triclinic TiCuO₃ (space group P1̄, #2), gap: HSE06, wavelength: 193, thickness: 500
functional: r2SCAN+U
calculated Kane energy of the transition across the least direct gap: 0.00 eV

monoclinic ZrO₃ (space group P2₁/m, #11)
functional: DFT (r2SCAN)
calculated Kane energy of the transition across the least direct gap: 0.00 eV